| crystal | case | method | remark | result |
|---|---|---|---|---|
| monoclinic HfO2 | C substitutional on O neighboring a Si substitutional on Hf, 3-coordinate O site, mean O–Hf bond length 2.08 Å, spin-only moments 1 μB (charge +3) and 0 μB (charge +2) | DD-r2SCAN | it has rearranged away from the named sites; such barriers missed their lab check, and real ones can be far lower | classical electron trapping barrier from configuration-coordinate potential energy curves, defect charge +3 before capture 0.95 eV; Marcus electron-capture barrier, q = +3 0.62 eV |
| monoclinic ZrO2 | Ga substitutional on Zr, total magnetization (μB): 2 for q = +1, 1 for q = 0, metastable minimum for q = +1 | r2SCAN | the same atoms are lower as another defect; one charge would lose its carrier to a band; the host also self-traps holes; from an extrapolated curve; such barriers missed their lab check, and real ones can be far lower | classical barrier to hole trapping by the defect in charge state 0, from configuration-coordinate curves 0.20 eV; nonradiative hole capture barrier in the Marcus approximation, charge state 0 before capture 0.20 eV |